First-principles data

Q: What does r2SCAN on r2SCAN+rVV10 geometries give for an Al atom (bonded to 3 C, and to N of the surface) of intact adsorbed AlMe3 on AlN(10-10) with one NH2 adsorbed at each top-layer Al site and one H at each top-layer N site (at a coverage of 1.08/nm²)?
A: The Al Bader charge (ground state) is 2.31 e, the Bader charge on core-ionised Al, counting the hole's positive charge is 2.38 e and the Bader electrons gained by the adsorbate upon core-hole creation (overestimates the charge transfer) is 0.20.

Q: What does PBEsol give for polar o-ZrO2 co-doped on the cation sublattice with Si (3.12%) and Sn (3.12%) (fully relaxed, single Zr30SiSnO64 SQS)?
A: The mean static dielectric constant at fixed strain is 28.1, the ε_11^S (static, a = long axis) is 22.6, the strain-clamped static dielectric constant ε_bb is 31.1 and the ε_cc(0) at fixed strain, c being the polar axis is 30.4.